DFT results

Within r²SCAN, trigonal Y2C [P-3m1] is found to have an enthalpy of formation of -0.40 eV atom⁻¹. AgAuV2Mo2O12 [P2/c] was studied in r²SCAN+U, where its magnetization M equals 0.00 μB per atom. Within r²SCAN, tetragonal Tl2AlF5 [P4/mmm] is found to have an energy gain upon hole self-trapping of 1.25 eV, a hole polaron level above the VBM of 3.21 eV and a hole hopping activation energy Ea of 0.53 eV. Within a search for surface states (r²SCAN), orthorhombic BeGaAl2GeN5 [Cmc2_1] is found to have a calculated total in-gap energy width of surface states of 0.00 eV, a calculated energy by which filled surface states extend into the bandgap of 0.00 eV and a calculated extent of unoccupied surface states into the band gap of 0.00 eV.